* C_O with added H near the a-Al<sub>2</sub>O<sub>3</sub>/a-InGaZn<sub>4</sub>O<sub>7</sub> interface, a-Al<sub>2</sub>O<sub>3</sub> side of interface 1, d = 0.3 Å: r2SCAN (remark: one site in one model; one charge is only metastable; includes a wider rearrangement of the stack; the same calculation in HSE06 missed its lab check) defect level (+3/+2) above E<sub>V</sub> of a-InGaZn<sub>4</sub>O<sub>7</sub> 2.21 eV, defect level (+3/+1) above E<sub>V</sub> of a-InGaZn<sub>4</sub>O<sub>7</sub> 1.36 eV
* near-interfacial O_i defect in an a-HfO<sub>2</sub>/a-InGaZn<sub>4</sub>O<sub>7</sub> stack, depth 1.6 Å in amorphous HfO<sub>2</sub> measured from interface 2, 1 O bonds in the +2 charge state, 1 Hf + 1 In + 2 Zn bonds in the -2 charge state: HSE06 (remark: one site in one model; the glass itself may hold the carrier; its depth differs with its charge; this method missed its lab check) defect level (+2/+1) above E<sub>V</sub> of a-InGaZn<sub>4</sub>O<sub>7</sub> 0.95 eV, separation between the amorphous InGaZn<sub>4</sub>O<sub>7</sub> conduction-band edge and the +2/+1 trap level, E<sub>C</sub> − E<sub>t</sub> 1.53 eV, defect level (+2/+1) above E<sub>V</sub> of a-HfO<sub>2</sub> 0.92 eV, separation between the amorphous HfO<sub>2</sub> conduction-band edge and the +2/+1 trap level, E<sub>C</sub> − E<sub>t</sub> 4.64 eV